Computed values

Compound & Case & Functional & Remark & Result \\
\hline
V(C$_{5}$H$_{5}$)$_{2}$ (solid) & molecular crystal, space group P21/c, 2 formula units per primitive cell & rev-vdW-DF2 & this method missed its lab check on differences between like compounds; this functional's sublimation energies depend on the pseudopotentials & E$_{sub}$ (no ZPE or thermal corrections) 83.9 kJ/mol; molar enthalpy of sublimation at T = 298 K 78.0 kJ/mol; static sublimation energy without molecular relaxation 84.9 kJ/mol; conformational energy change from the in-crystal to the relaxed gas-phase geometry -1.1 kJ/mol \\
solid Zr(C11H19O4)2(OtBu)2 (C11H19O4 has SMILES CC(C)(C)OC(=O)C=C([O-])OC(C)(C)C) & molecular crystal, space group P-1, 4 formula units per primitive cell, an ordered model of a disordered crystal & r2SCAN-D4//rev-vdW-DF2 & the same calculation in rev-vdW-DF2 missed its lab check on differences between like compounds & E$_{sub}$ (no ZPE or thermal corrections) 138.2 kJ/mol; sublimation enthalpy at 298 K from the static energy with a −2RT correction 133.2 kJ/mol; D4 dispersion contribution to the static sublimation energy 101.4 kJ/mol \\
solid Co(C13H15)2 (C13H15 has SMILES CC(C)(C)[c-]1ccc2ccccc21) & molecular crystal, space group P21/c, 2 formula units per primitive cell & r2SCAN-D4//rev-vdW-DF2 & the same calculation in rev-vdW-DF2 missed its lab check on differences between like compounds & E$_{sub}$ (no ZPE or thermal corrections) 126.3 kJ/mol; sublimation enthalpy at 298 K from the static energy with a −2RT correction 121.3 kJ/mol; D4 dispersion contribution to the static sublimation energy 88.5 kJ/mol \\
the sublimation Zn4(C5H9O)4(Et)4(s) → Zn4(C5H9O)4(Et)4(g) (C5H9O has SMILES [O-]C1CCCC1) & molecular crystal, space group P21, 2 formula units per primitive cell & PBE0-D4//rev-vdW-DF2 & the same calculation in rev-vdW-DF2 missed its lab check on differences between like compounds & E$_{sub}$ (no ZPE or thermal corrections) 157.3 kJ/mol; sublimation enthalpy at 298 K from the static energy with a −2RT correction 152.3 kJ/mol; D4 dispersion contribution to the static sublimation energy 182.4 kJ/mol \\
solid Zn(C11H22N2PS2)2 (C11H22N2PS2 has SMILES CC(C)P([S-])(=NC(=S)N1CCCC1)C(C)C) & molecular crystal, space group P21/c, 4 formula units per primitive cell, an ordered model of a disordered crystal & rev-vdW-DF2 & this method missed its lab check on differences between like compounds; this functional's sublimation energies depend on the pseudopotentials & E$_{sub}$ (no ZPE or thermal corrections) 211.1 kJ/mol; sublimation enthalpy at 298 K from the static energy with a −2RT correction 206.1 kJ/mol; static sublimation energy without molecular relaxation 231.2 kJ/mol; conformational energy change from the in-crystal to the relaxed gas-phase geometry -20.1 kJ/mol \\
solid Mn(CO)4(NO) & molecular crystal, space group C2/c, 2 formula units per primitive cell & rev-vdW-DF2 & this method missed its lab check on differences between like compounds; the crystal's bond lengths may be wrong, to judge by measurements; this functional's sublimation energies depend on the pseudopotentials & E$_{sub}$ (no ZPE or thermal corrections) 55.8 kJ/mol; molar enthalpy of sublimation at T = 298 K 51.0 kJ/mol; static sublimation energy without molecular relaxation 56.1 kJ/mol; conformational energy change from the in-crystal to the relaxed gas-phase geometry -0.3 kJ/mol \\
vaporization of 1/2 Mn₂(CO)₁₀(s) as MnC₅O₅(g) & molecular solid crystallizing in C2/c, primitive cell containing 2 formula units & r2SCAN+rVV10//rev-vdW-DF2 & the same calculation in rev-vdW-DF2 missed its lab check on differences between like compounds & E$_{sub}$ (no ZPE or thermal corrections) 135.1 kJ/mol; molar enthalpy of sublimation at T = 298 K 128.7 kJ/mol \\
solid Al(C8H20N3)H2 (C8H20N3 has SMILES CN(C)CC[N-]CCN(C)C) & molecular crystal, space group Pbcn, 4 formula units per primitive cell & PBE0-D4//rev-vdW-DF2 & the same calculation in rev-vdW-DF2 missed its lab check on differences between like compounds & E$_{sub}$ (no ZPE or thermal corrections) 79.8 kJ/mol; sublimation enthalpy at 298 K from the static energy with a −2RT correction 74.8 kJ/mol; D4 dispersion contribution to the static sublimation energy 76.4 kJ/mol \\
solid Hf(C17H29)(C7H7) (C17H29 has SMILES CC(C)c1c[c-](C(C)C)c(C(C)C)c1C(C)C, C7H7 has SMILES C1=CC=C[CH-]C=C1) & molecular crystal, space group P21/c, 4 formula units per primitive cell, hypothetical packing copied from the Zr analogue & rev-vdW-DF2 & this method missed its lab check on differences between like compounds; this functional's sublimation energies depend on the pseudopotentials & E$_{sub}$ (no ZPE or thermal corrections) 138.6 kJ/mol; sublimation enthalpy at 298 K from the static energy with a −2RT correction 133.6 kJ/mol; static sublimation energy without molecular relaxation 143.7 kJ/mol; conformational energy change from the in-crystal to the relaxed gas-phase geometry -5.1 kJ/mol \\
the sublimation Ga2(C3H7S)6(s) → Ga2(C3H7S)6(g) (C3H7S has SMILES CC(C)[S-]) & molecular crystal, space group P-1, 1 formula unit per primitive cell, hypothetical packing copied from the Al analogue, an ordered model of a disordered crystal & rev-vdW-DF2 & this method missed its lab check on differences between like compounds; this functional's sublimation energies depend on the pseudopotentials & E$_{sub}$ (no ZPE or thermal corrections) 160.9 kJ/mol; sublimation enthalpy at 298 K from the static energy with a −2RT correction 155.9 kJ/mol; static sublimation energy without molecular relaxation 179.5 kJ/mol; conformational energy change from the in-crystal to the relaxed gas-phase geometry -18.6 kJ/mol \\
sublimation 1/2 Al2(OtBu)6(s) → AlC12H27O3(g) & molecular crystal, space group P-1, 1 formula unit per primitive cell, hypothetical packing copied from the In analogue, an ordered model of a disordered crystal & PBE0-D4//rev-vdW-DF2 & the same calculation in rev-vdW-DF2 missed its lab check on differences between like compounds & E$_{sub}$ (no ZPE or thermal corrections) 198.9 kJ/mol; molar enthalpy of sublimation at T = 298 K 194.6 kJ/mol \\
solid Pd(C10H5F7NO)2 (C10H5F7NO has SMILES [O-]C(=Cc1ccccn1)C(F)(F)C(F)(F)C(F)(F)F) & molecular crystal, space group P21/c, 2 formula units per primitive cell & PBE0-D4//rev-vdW-DF2 & the same calculation in rev-vdW-DF2 missed its lab check on differences between like compounds & E$_{sub}$ (no ZPE or thermal corrections) 150.5 kJ/mol; sublimation enthalpy at 298 K from the static energy with a −2RT correction 145.5 kJ/mol; D4 dispersion contribution to the static sublimation energy 171.7 kJ/mol \\